Calculated properties

Calculations on monoclinic Ba3Si2P4 (C2/c) (absolute temperature 600 K) with r2SCAN+rVV10 yield a lattice contribution to the thermal conductivity parallel to a of 0.69 W m-1 K-1, a LTC along the b-axis of 0.66 W m-1 K-1 and a κ_L,c of 0.65 W m-1 K-1.
Calculations on tetragonal TlEuMo2O8 (P4/nnc) (absolute temperature 300 K) with DFT-r2SCAN yield a lattice contribution to the thermal conductivity parallel to a of 1.0 W m-1 K-1, a LTC along the b-axis of 1.0 W m-1 K-1 and a κ_L,c of 1.2 W m-1 K-1.
With r2SCAN+rVV10, we obtain for KYGeS4 (P21) (at 600 K) a lattice contribution to the thermal conductivity parallel to a of 0.91 W m-1 K-1, a LTC along the b-axis of 0.78 W m-1 K-1 and a κ_L,c of 0.44 W m-1 K-1.
Calculations on LiTaTeO6 (R3) (at 300 K) with DFT-r2SCAN yield a lattice thermal conductivity of 14 W m-1 K-1, an isotopically pure lattice thermal conductivity of 14 W m-1 K-1, a lattice thermal conductivity κ_L for 100 nm grains of 8.7 W m-1 K-1, a phonon thermal diffusivity D_ph of 5.1 mm²/s, a heat capacity at constant volume (C_v) of 2.68 MJ/(m³ K) and a heat-capacity-weighted phonon–phonon linewidth in per cent of frequency of 1.5.
With r2SCAN+U, we obtain for CaNi2Fe(PO4)3 (Imma) (at 600 K) a lattice contribution to the thermal conductivity parallel to a of 1.8 W m-1 K-1, a LTC along the b-axis of 1.9 W m-1 K-1 and a κ_L,c of 2.2 W m-1 K-1.
Calculations on MgS (P63mc) (at 600 K) with DFT-r2SCAN yield a lattice thermal conductivity of 13 W m-1 K-1, an isotopically pure lattice thermal conductivity of 13 W m-1 K-1, a lattice thermal conductivity κ_L for 100 nm grains of 8.7 W m-1 K-1, a phonon thermal diffusivity D_ph of 7.2 mm²/s, a heat capacity at constant volume (C_v) of 1.76 MJ/(m³ K) and a heat-capacity-weighted phonon–phonon linewidth in per cent of frequency of 1.9.
Calculations on monoclinic CuGeO3 (P2_1/c) (absolute temperature 600 K) with DFT-r2SCAN yield a lattice contribution to the thermal conductivity parallel to a of 5.2 W m-1 K-1, a LTC along the b-axis of 5.4 W m-1 K-1 and a κ_L,c of 6.8 W m-1 K-1.
With DFT-r2SCAN, we obtain for monoclinic Ca2InRuO6 (P2_1/c) (absolute temperature 600 K) a lattice thermal conductivity of 2.7 W m-1 K-1, an isotopically pure lattice thermal conductivity of 2.7 W m-1 K-1, a lattice thermal conductivity κ_L for 100 nm grains of 2.3 W m-1 K-1, a phonon thermal diffusivity D_ph of 0.85 mm²/s, a heat capacity at constant volume (C_v) of 3.20 MJ/(m³ K) and a heat-capacity-weighted phonon–phonon linewidth in per cent of frequency of 5.3.